Simulation summary

AlN, zinc–hafnium defect pair (Zn(Al)–Hf(Al)), charge -1, spin 1/2, about Cs symmetry, nucleus: N with 4 Al at 1.87 to 1.90 Å, 3.55 Å from the atom with the most spin | r2SCAN on HSE06 geometries | ¹⁴N NQCC 0.11 MHz | net unpaired spin inside the atomic Voronoi polyhedron 0.048 electrons